Simulation summary

Calculations on a sheet of BP with r2SCAN yield a CBM depth below vacuum of 4.15 eV.
With LDA, we obtain for the (100) surface of InAlN2 (Pna21) (5.7 Å film) a CBM depth below vacuum of 4.31 eV.